Calculated properties

r2SCAN+rVV10 with HSE06 band edges run on P21/m V2O5(001) on F-43m BP(111)B finished: barrier height for holes going from the film to the substrate = -1.88 eV, barrier height for electrons going from the substrate to the film = -0.995 eV
r2SCAN+rVV10 with HSE06 band edges run on rhombohedral RbPrSe₂(0001)/trigonal CaI₂(0001) (remark: 4f levels left out) finished: barrier height for holes going from the film to the substrate = 3.77 eV, barrier height for electrons going from the substrate to the film = 2.01 eV